First-principles data

Compound	Symmetry	System	Functional	Remark	Result
TmNi3As2	C2/m	-	r2SCAN+rVV10	4f levels left out	calculated band gap 0.0 eV
MgZr$_{2}$O$_{5}$	Cmcm, orthorhombic	-	G0W0 from r2SCAN	-	calculated excess of the least direct gap over the band gap by G0W0, before the exciton 0.12 eV
uranyl divanadate	P2$_{1}$/c, monoclinic	-	HSE06	without LO-TO splitting	highest zone-center phonon frequency 1039 cm-1
Ir$_{2}$ZrIn	I4/mmm, tetragonal	-	r2SCAN	-	mean linear thermal expansion at 300 K in the full quasi-harmonic approximation by r2SCAN 8.5 10⁻⁶/K; share of the positive part of the expansion at 300 K that modes with a negative Grüneisen parameter cancel, by r2SCAN 0.00 %
PaV$_{3}$O$_{6}$	R3, rhombohedral	-	HSE06	-	net magnetic moment 0.2 μB/atom
CrCu$_{3}$Si$_{8}$P$_{12}$	P1, triclinic	-	HSEsol	-	largest atomic moment 3.44 μB; magnetisation 0.00 T; lead of parallel spins over the best other order -29 meV per magnetic atom
Ge$_{3}$Se$_{4}$	P2$_{1}$2$_{1}$2$_{1}$, orthorhombic	(310) face	r2SCAN+rVV10	-	surface energy 0.2 J/m2
MgHfO3	R-3	-	r2SCAN+rVV10	-	shear modulus 84 GPa; Young's modulus 215 GPa
Pd$_{5}$SbSe	P4/mmm, tetragonal	-	r2SCAN	-	density 10.29 g/cm³; energy above competing phases 79 meV/atom; cohesive energy 3.93 eV/atom; states at Fermi level 0.67 per eV per atom
BiAuO3	Pnma	-	r2SCAN+rVV10	-	density 10.43 g/cm³; energy above competing phases 40 meV/atom; cohesive energy 3.75 eV/atom
La$_{3}$BiSe$_{6}$	Pnnm, orthorhombic	-	r2SCAN+rVV10	-	density 6.52 g/cm³; energy above competing phases 7 meV/atom; cohesive energy 5.01 eV/atom
LaSnO	P4/nmm, tetragonal	(101) face	r2SCAN	-	surface energy 0.7 J/m2
SrSm2FeS5	I4/mcm	-	r2SCAN	-	density 5.05 g/cm³; energy above competing phases 59 meV/atom
La$_{2}$IrO$_{6}$	P2$_{1}$/c, monoclinic	(011) face	r2SCAN	-	surface energy 0.7 J/m2
La17Sc6RuO36	P1	-	r2SCAN	-	density 5.60 g/cm³; energy above competing phases 96 meV/atom; cohesive energy 6.89 eV/atom
BaMg$_{2}$O$_{3}$	Cmc2$_{1}$, orthorhombic	-	r2SCAN	-	hole self-trapping energy 0.547 eV; depth of the self-trapped hole's level 1.48 eV
MgScAlO$_{4}$	P2$_{1}$/m, monoclinic	-	r2SCAN+rVV10	-	mean surface energy of the equilibrium shape 1.10 J/m²; share of the equilibrium shape on its main form of face 45 %; flatness of the equilibrium shape 1.57; elongation of the equilibrium shape 1.11; sphericity of the equilibrium shape 0.81; formation energy of a 5 nm particle -3.338 eV per atom
Pb$_{4}$(CO$_{3}$)Br$_{6}$·H$_{2}$O	P2$_{1}$/m, monoclinic	-	HSE06	-	calculated band gap 3.9 eV
ferroelectric LiTaO3	R3c	-	a search for hops corrected in HSE06 (with a learned potential, which alone relaxed some or all structures)	-	migration barrier for O by vacancies in all three directions, by HSE06 0.94 eV
Fe$_{4}$Ni	R$\bar{3}$m, rhombohedral	-	r2SCAN+rVV10	-	density 8.13 g/cm³; energy above competing phases 23 meV/atom; cohesive energy 4.96 eV/atom; states at Fermi level 0.60 per eV per atom
C14 WFe$_{2}$	-	(20$\bar{2}$1) face	r2SCAN	-	surface energy 3.0 J/m2
AgCdInSe3	Cc	(010) surface	r2SCAN+rVV10	-	surface energy 0.5 J/m2
AgVF$_{6}$	C2/m, monoclinic	-	r2SCAN, harmonic	-	lowest optical phonon at Γ (negative if imaginary) by r2SCAN -32 cm⁻¹; highest phonon at Γ without the LO shift by r2SCAN 640 cm⁻¹; lowest phonon among the waves that double the cell (negative if imaginary) by r2SCAN -30 cm⁻¹; most imaginary phonon (negative, or 0 if there is none) by r2SCAN -32 cm⁻¹; top of the phonon spectrum by r2SCAN 722 cm⁻¹
MnCoGa	P3m1, trigonal	-	r2SCAN	-	mean surface energy of the equilibrium shape 1.75 J/m²; flatness of the equilibrium shape 1.028; elongation of the equilibrium shape 1; sphericity of the equilibrium shape 0.96; formation energy of a 5 nm particle -0.020 eV per atom